Calculated properties

formula, symmetry, case, theory, result, lab value
NiPd3Si4, "P2_1/m, #11", -, r2SCAN, ΔE_f -0.48 eV/atom, -
La3Ni2Si2N3, "I4/mmm, #139", -, r2SCAN+rVV10, ΔE_f -1.31 eV/atom, -
Zr6Co16Ge7, Fm-3m, -, "r2SCAN, at 300 K with vibrations", phonon-corrected volume V at 300 K from the r2SCAN meta-GGA 13.51 Å3/atom, -
InSnSb, "P3m1, #156", -, r2SCAN+rVV10, cell volume per atom 28.9 Å3/atom, -
Ag3O, "P-31m, #162", (2-1-11) slab, r2SCAN, work function φ 4.96 eV, -
Ca5In2Sb6, "Pbam, #55", -, r2SCAN+rVV10, mass density 4.91 g/cc; E_compound − E_competing phases -22 meV per atom; cohesion energy 3.48 eV/atom, "density 4.87 g/cm³ (orthorhombic, calculated from X-ray cell)"
Sr2ZnAsN, P21/m, -, r2SCAN, computed band gap 1.09 eV, -
Mo3Cr, "Fm-3m, #225", -, r2SCAN, largest site-resolved magnetic moment 1.22 μB; J_s 0.06 T; absolute value of the spin polarization at E_F 7 %, -